Simulation summary

When a (001) surface slab of MgCuAl₂ (~14 Å thick, outermost Al replaced by Ti) is calculated with PBEsol, the E_vac − EF is 3.0 eV.
When the (100) surface plane of TiPdSi₂ (Pmn2₁) (5.9 Å thick) is calculated with r2SCAN, the E_vac − EF is 4.6 eV.